Formula & Symmetry & System & Theory & Remark & Result \\
\hline
sulphur (S) & Pm-3m & (001)-oriented surface, 20.3-Å-thick slab & r2SCAN & doubtful: the cells may differ in a second way, such as a distortion that only some of them made, so their differences needn't come from the stated change & density of states within about 0.2 eV of the Fermi level 0.414 states/eV per atom \\
HfNb$_{3}$N$_{4}$(100) & Imm2 & 7.5-Å-thick slab & PET-OMat-S (machine-learned potential) & - & surface energy 2.2 J/m² \\